Simulation summary

r2SCAN gives MgTiPd<sub>2</sub>Ga<sub>2</sub> (No. 164) a gallium 4p occupation number per atom of 2.6 and a centre of gravity of the occupied Ga 4p states with respect to the Fermi energy of -2.96 eV.

r²SCAN shifted to the HSE06 gap gives Rb<sub>2</sub>GeTeO<sub>6</sub> (No. 146) a direct absorption onset at α = 1 μm⁻¹ of 5.16 eV, a calculated absorption onset energy minus bandgap of 0.58 eV, a direct absorption onset at α = 10 μm⁻¹ of 5.47 eV, an optical absorption coefficient for vertical transitions at a wavelength of 589 nm of 0.00 per μm and an ideal solar cell efficiency for a 0.5 μm thick absorber with direct absorption only of 0.0 %.

r²SCAN shifted to the HSE06 gap predicts that ThZrGe<sub>2</sub>O<sub>8</sub> (No. 119) has a long-wavelength index of refraction of 1.91, a high-frequency dielectric constant of 3.65, a 589 nm refractive index of 1.94, a Δn(λ → ∞) of 0.074, a birefringence Δn at 589 nm of 0.076 and a constringence of 46.

r²SCAN+rVV10 predicts that Ni(SCN)<sub>2</sub> (No. 12) has a nickel 3d occupation number per atom of 8.4, an occupied Ni 3d band center relative to the valence band maximum of -2.27 eV, a carbon 2p occupation number per atom of 2.1, an occupied C 2p band center relative to the valence band maximum of -4.83 eV, a nitrogen 2p occupation number per atom of 3.7 and an occupied N 2p band center relative to the valence band maximum of -4.66 eV.

r2SCAN predicts that YAu3Al (P21/m) has a DOS at the Fermi level (SOC included) of 0.34 per eV per atom.

HSE06 gives C<sub>16</sub>H<sub>17</sub>NO<sub>4</sub> (No. 4) a calculated energy band gap of 4.53 eV.

r²SCAN+rVV10 gives PbUS3 (Pnma) a Pb 6s projected DOS at the Fermi level (states/eV per Pb atom) of 0.002, a Pb 6p projected DOS at the Fermi level (states/eV per Pb atom) of 0.024, a U 6d projected DOS at the Fermi level (states/eV per U atom) of 0.13, a U 5f projected DOS at the Fermi level (states/eV per U atom) of 1.73 and a S 3p projected DOS at the Fermi level (states/eV per S atom) of 0.052.

r2SCAN gives Ni<sub>4</sub>PdPt<sub>3</sub> (No. 123) a R(450 nm) of 59 %, a R(550 nm) of 64 %, a R(633 nm) of 70 % and a R(650 nm) of 70 %.

r²SCAN+rVV10 gives HoSb (No. 225) a compression modulus of 68 GPa.

r2SCAN predicts that YCuAl<sub>2</sub> (No. 63) has an yttrium 4d occupation number per atom of 2.1, a centre of gravity of the occupied Y 4d states with respect to the Fermi energy of -1.97 eV, a copper 3d occupation number per atom of 9.7, a centre of gravity of the occupied Cu 3d states with respect to the Fermi energy of -3.65 eV, an aluminum 3p occupation number per atom of 2.4 and a centre of gravity of the occupied Al 3p states with respect to the Fermi energy of -2.65 eV.

r2SCAN gives Ti<sub>4</sub>C<sub>3</sub>P (No. 166) a nearest-neighbour bond length d(Ti–C) of 2.11 Å and a nearest-neighbour bond length d(Ti–P) of 2.51 Å.

r²SCAN+U+rVV10 predicts that Mn<sub>5</sub>CrO<sub>12</sub> (No. 12) has a mean net atomic charge of Mn from Bader analysis of 1.99 e, a mean net atomic charge of Cr from Bader analysis of 2.07 e and a mean net atomic charge of O from Bader analysis of -1.00 e.

r²SCAN+rVV10 predicts that C<sub>5</sub>H<sub>11</sub>N<sub>3</sub>S (No. 14) has an energy above the convex hull of 135 meV/atom, a cohesive energy of 4.23 eV/atom and a density ρ of 1.40 g/cc.

r²SCAN+rVV10 shifted to the HSE06 gap gives C8H15N5O8 (P-1) a direct absorption onset at α = 1 μm⁻¹ of 5.28 eV, a calculated absorption onset energy minus bandgap of 0.49 eV, a direct absorption onset at α = 10 μm⁻¹ of 5.56 eV, an optical absorption coefficient for vertical transitions at a wavelength of 589 nm of 0.00 per μm and an ideal solar cell efficiency for a 0.5 μm thick absorber with direct absorption only of 0.0 %.

r2SCAN gives Sc<sub>2</sub>WNi<sub>9</sub> (No. 123) an interband imaginary permittivity ε″ at 0.5 eV of 26, an interband imaginary permittivity ε″ at 0.75 eV of 34, an interband imaginary permittivity ε″ at 1 eV of 33, an interband imaginary permittivity ε″ at 1.25 eV of 40, an interband imaginary permittivity ε″ at 1.5 eV of 53 and an interband imaginary permittivity ε″ at 2 eV of 38.

r2SCAN predicts that Ca4Al5Ge6 (Cmc21) has a formation enthalpy of -0.47 eV/atom.